An O atom (in CO2; bonded to C, and to 2 Hf of the surface) of reacted CO2 (turned into CH2NO2 (with NH2 from the slab, on Hf)) on aminated monoclinic HfO2(001), with 3.8 bridging NH2 and 3.8 bridging OH per nm² (coverage 0.95 per nm²) was studied in HSE06 ΔSCF on r2SCAN+rVV10 geometries (remark: its lab check passed, but had no case like this; the surface is metastable, as it has a lower form; other products may be lower), where its O 1s BE (vs. E_vac of the adsorbate-free surface, one-point calibration to experiment) equals 536.85 eV and its O 1s binding energy shift relative to the substrate peak equals 2.16 eV.
An O atom (in OH; bonded to H, and to C of the surface; donating an H bond to O) of reacted atomic O (turned into OH (with H from the slab, on C)) on OCH₃-terminated α-cristobalite SiO₂(101) (4.9 OCH₃/nm²) (coverage 0.61 per nm²) was studied in PBEsol ΔSCF on r2SCAN+rVV10 geometries (remark: its lab check passed, but had no case like this; other products may be lower), where its O 1s BE (vs. E_vac of the adsorbate-free surface, one-point calibration to experiment) equals 537.25 eV and its O 1s binding energy shift relative to the substrate peak equals 0.39 eV.
An O atom (bonded to C and In; accepting an H bond from O; one of 6 alike) of intact adsorbed In(acac)3 on (0001)-oriented α-Al₂O₃ with its surface hydroxylated to 15.3 bridging OH per nm² (coverage 0.73 per nm²) was studied in PBEsol ΔSCF on r2SCAN+rVV10 geometries (remark: its lab check passed, but had no case like this), where its O 1s BE (vs. E_vac of the adsorbate-free surface, one-point calibration to experiment) equals 535.94 eV and its O 1s binding energy shift relative to the substrate peak equals 1.60 eV.